Simulation summary

formula	space group	system	method	remark	result
an isolated pair of neutral Li and Ar atoms	-	lowest electronic state found, relative to the separate atoms	scalar-relativistic LDA	not checked against measurements	interatomic potential energy U(r) at r = 1.2 Å 11.24 eV; interatomic potential energy U(r) at r = 1.3 Å 7.414 eV; interatomic potential energy U(r) at r = 1.4 Å 4.843 eV; interatomic potential energy U(r) at r = 1.5 Å 3.138 eV; interatomic potential energy U(r) at r = 1.6 Å 2.019 eV; interatomic potential energy U(r) at r = 1.8 Å 0.825 eV
sigma-9 (114)[1-10] symmetric tilt grain boundary in bcc Mo containing C	-	ground-state interstitial site, Γ = 1/0.84 atoms/nm²	r²SCAN	this method missed its lab check	E_seg vs. interstitial solute in bulk Mo (E_seg < 0: segregation favored) -2.74 eV
fluorite-type cobalt disilicide	-	Ta on the Co site	GGA-PBEsol	not checked against measurements	lowest principal value of the force dipole tensor (positive when it dilates the crystal) 3.6 eV; P2, elastic dipole tensor eigenvalue with P1 ≤ P2 ≤ P3 (positive for expansion) 21.0 eV; highest principal component of the elastic dipole tensor, P_max (positive for expansion of the host) 21.0 eV
NHNH on N/Ti-terminated TiN(100)	-	-	optB88-vdW//rev-vdW-DF2	the same calculation in rev-vdW-DF2 missed its lab check	adsorption energy E_ads (negative = bound) -2.12 eV; formation energy (reference species: NH3(g), H2(g)) 1.06 eV
InGaZnO4 (amorphous)	-	O atom (neighbours Ga at 1.88 Å (which has 5 O), Zn at 1.92 Å (4 O), Zn at 1.95 Å (4 O); 3.46 Å from the defect) at an O vacancy (charge +1; the missing O was bonded to 1 Ga and 2 Zn; nearest metals Zn at 1.8 Å, Zn at 2.6 Å, Ga at 3.5 Å, Zn at 3.6 Å and Zn at 3.6 Å)	r²SCAN	a learned potential made the glass; it may ionize in a larger cell; this form is never the stable one in HSE06	integrated s spin density within the atom's PAW sphere 0.008 electrons; p-projected spin density integrated over the atomic PAW sphere 0.070 electrons
coherently strained Ir on Ag(110)	-	-	r2SCAN+rVV10	-	ε = (a∥ − a0)/a0, with a0 from the film's own fcc (110) 6.3 %
MoSi2	I4/mmm	free-standing 1.17 nm thick (001) film, 9 atomic layers, both faces Si-terminated and cut 1.29 Å above the next Mo layer, with 9.7 O atoms/nm² adsorbed in an ordered layer on the top face	r²SCAN	partly reconstructed from the ideal cut	geometry-optimised interlayer separation (layers 1 and 2 from the top) 1.739 Å; geometry-optimised interlayer separation (layers 2 and 3 from the top) 1.184 Å; geometry-optimised interlayer separation (layers 3 and 4 from the top) 1.373 Å
CO on Co/Si-terminated CoSi(100)	-	-	detailed balance with unit sticking on rev-vdW-DF2	this method missed its lab check on binding energies	log10 k_des (s⁻¹) at 200 °C -5.6; log10 k_des (s⁻¹) at 300 °C -1.9; log10 k_des (s⁻¹) at 400 °C 0.6
free-standing (100) slab of nonpolar orthorhombic (Pbcn) HfO2 with 6 cation layers	-	indices for (a, b, c) = (4.9, 5.7, 5.2) Å, substitutional NH on O sites, 1 per 30 Å² on each side	one-shot HSE06 on r2SCAN+rVV10 orbitals and geometries	not checked against measurements; sensitive to the arrangement of H; the k-mesh can miss a band edge	bulk-referenced electron affinity (average of the two surfaces) 1.07 eV
non-crystalline In–Ga–Zn oxide with [In]:[Ga]:[Zn] = 2:1:3	-	O atom (bonded to 2 In and 1 Ga; 2.55 Å from the defect) at an O vacancy holding two H (charge 0; as two H on metals; the missing O was bonded to 1 In, 1 Ga and 2 Zn; nearest metals Ga at 1.9 Å, Zn at 2.1 Å, Zn at 2.1 Å, In at 2.4 Å and Zn at 3.3 Å)	r²SCAN	such values missed their lab check; a learned potential made the glass	C_Q (e²qQ/h) of ¹⁷O 4.92 MHz; quadrupole asymmetry parameter η 0.80
densified non-crystalline SiO2	-	one CH4 molecule, TS geometry at one supercell's bottleneck, ringed by 7 Si and 7 O atoms and centred 1.84 Å from the nearest atom of the empty host, with a closest H–O contact of 1.82 Å	r2SCAN+rVV10	the glass is a bond-switching model	13th largest harmonic wavenumber of the guest species with the host immobilized 350 cm⁻¹; 14th largest harmonic wavenumber of the guest species with the host immobilized 310 cm⁻¹
W(110) (clean surface)	-	reaction Hf(NMe2)4 → C8H23HfN4* + H* (by C-H scission; Hf(NMe2)4 = tetrakis(dimethylamido)hafnium) at a full inhibitor layer of N,N-dimethylaniline (bound by PhNMe2 → C8H10N* + ½ H2; 2.0 per nm²), less one molecule per cell,, 10 Pa gas pressure, 1.48 nm² cell	transition-state theory on rev-vdW-DF2//r2SCAN+rVV10	not checked against measurements; with estimated vibrations	Arrhenius activation energy of the surface reaction starting from the adsorbed state at 250 °C 0.44 eV; log10 of the forward rate constant from the adsorbed state (s⁻¹) at 250 °C 8.8; log10 kr (reverse reaction, kr in s⁻¹) at 250 °C 2.0; log10 of the reactive sticking coefficient at 250 °C -6.5
amorphous GaZnO_x (Ga/Zn = 5/1)	-	O atom (bonded to 3 Ga; 2.89 Å from the defect) at an O vacancy holding two H (charge +2; as one H on metal and a hydroxyl; the missing O was bonded to 3 Ga; nearest metals Ga at 1.8 Å, Ga at 1.9 Å, Ga at 2.2 Å, Ga at 3.4 Å and Ga at 3.7 Å)	LAK on r2SCAN geometries	such values missed their lab check; a learned potential made the glass	C_Q (e²qQ/h) of ¹⁷O 3.99 MHz
zinc–thallium neutral-atom pair in isolation	-	lowest-lying state found, taken as positive with the positive pole at Tl	scalar-relativistic r2SCAN	-	dipole moment function μ(R) at R = 1.4 Å 0.04 D; dipole moment function μ(R) at R = 1.5 Å 0.48 D; dipole moment function μ(R) at R = 1.6 Å 0.40 D; dipole moment function μ(R) at R = 1.8 Å 0.27 D; dipole moment function μ(R) at R = 2 Å 0.19 D; dipole moment function μ(R) at R = 2.2 Å 0.16 D
gas-phase reaction HfHCl3 → HfCl3 + H	-	-	a collision-limit estimate on r2SCAN-D4//PBE0-D3(BJ)	not checked against measurements	common logarithm of an upper bound on the high-pressure-limit rate constant in s⁻¹ at 200 °C -17.7; common logarithm of an upper bound on the high-pressure-limit rate constant in s⁻¹ at 300 °C -11.8; common logarithm of an upper bound on the high-pressure-limit rate constant in s⁻¹ at 400 °C -7.7
amorphous Ta2O5 with 4.7 OH per nm²	-	reaction O-H* + HfCl4 → O-HfCl3* + HCl at a full inhibitor layer of butanethiol (bound by BuSH + OH* → C4H9S* + H2O; 3.1 per nm²), less one molecule per cell,, 1.27 nm² cell	r2SCAN+rVV10	not checked against measurements; one patch of a glass that a learned potential made; the slab has a lower form	adsorbed-product state energy with respect to the isolated reactants -1.05 eV
a-InGaZnO (In:Ga:Zn = 1:3:2) with one O atom replaced by N	-	original O-site coordination: 1 Ga + 2 In at 1.85, 2.09 and 2.09 Å, respectively	HSE	a learned potential made the glass; not checked against measurements, and a related check on crystals missed; one site in one model	transition level ε(+/-) measured from the VBM 2.26 eV
reaction AlH3(N(CH3)3)* → AlH2(N(CH3)3)* + H* on Al-terminated θ-CuAl2(001) precovered with 15.7 Al per nm²	-	in-plane cell area 1.46 nm²	optB88-vdW//rev-vdW-DF2	the same calculation in rev-vdW-DF2 missed its lab check on clean surfaces' barriers	forward barrier Ea,fwd, referenced to the adsorbed reactant 0.22 eV; ETS relative to the gas-phase reactant -0.90 eV; transition-state destabilization relative to the clean surface, both energies referenced to the gas (positive = less stable) 0.14 eV
HN(CH3)2 on Al/Co-terminated CoAl(110)	-	-	rev-vdW-DF2	this method missed its lab check on binding energies	G_ads (harmonic), 10 Pa, 200 °C 0.24 eV; G_ads (harmonic), 10 Pa, 300 °C 0.50 eV; G_ads (harmonic), 10 Pa, 400 °C 0.76 eV
reaction Ru(EtCp)2(g) + 5 CH3CH2OH(g) → Ru(s) + 5 CH3CHO(g) + 7 C2H4(g)	-	-	RPBE//rev-vdW-DF2	this method missed its lab check, putting depositions too far uphill	ΔE_elec of reaction 4.85 eV; Gibbs free energy of reaction at 200 °C and 1 bar partial pressure of each gas -1.01 eV; Gibbs free energy of reaction at 300 °C and 1 bar partial pressure of each gas -2.05 eV; Gibbs free energy of reaction at 400 °C and 1 bar partial pressure of each gas -3.09 eV
CuAu-type InGaAs2	-	Ga antisite on the As site, In and Ga in alternate (001) planes (the real alloy is mostly random), charge 0, atom: As with 2 Ga at 2.50 to 2.51 Å and 2 In at 2.68 to 2.74 Å, 3.9 Å from the defect	HSE06 ΔSCF on r2SCAN geometries	such values missed their lab check; one k-point can split like atoms by about 0.3 eV	As 3d core-level shift (CLS) referenced to the ideal bulk crystal 0.14 eV
β-gallium sesquioxide	C2/m	Ga vacancy defect paired with a H interstitial, -1 charge state, 4-fold coordinated Ga site, Cs symmetry	HSE06 at r2SCAN's lattice	-	H–O bond length at the defect 0.970 Å; H...O separation between the hydrogen of the defect and the closest acceptor it points towards 2.171 Å
V_O near the SiO2/Si(110) interface	-	0.6 Å into a-SiO2 from interface 2, 2 Si neighbors, EF = E_VBM(Si), O2 molecule reference	HSE	one site in one model; not checked against measurements	formation energy (q = +1) 6.97 eV; formation energy (q = 0) 4.43 eV
gas-phase dissociation RhCp(CO) → Rh(CO) + Cp	-	-	ωB97M-V//ωB97X-D3(BJ)	not checked against measurements; unsure, as CCSD(T) disagrees; a ground state's spin is unsure	bond dissociation energy D_0 2.84 eV